{"compound": "Pb2Cl5F", "space_group": "I4mm", "method": "PET-MAD-S 1.6 (machine-learned potential)", "remark": "doubtful: the cell and its end members may not have kept one structure", "energy relative to the composition-weighted average of PbF3 and PbCl3 in their Fm-3m forms [meV atom⁻¹]": -2.766}